DFT results

According to r2SCAN+rVV10, Hg at the In position (site 2 of 2) in NaScIn2Cl6 (space group R3) (1 in 8) (remark: doubtful) has an energy of substitution of 1.69 eV.